First-principles data

HfO2(001) (monoclinic, hydroxylated, bridging OH at 7.6 nm⁻²), surface Hf atom (bonded to 7 O; 1.3 Å below the adsorbate-free surface's top heavy atom) beside reacted XeF2 (split into Xe (with no bond to the surface) and 2 × F (on Hf)), 0.95 nm⁻² coverage by HSE06 ΔSCF on r2SCAN+rVV10 geometries (remark: its lab check passed, but had no case like this; other products may be lower; less sure for a transition metal in a compound) => ΔEB(Hf 4f7/2) relative to the substrate line 0.41 eV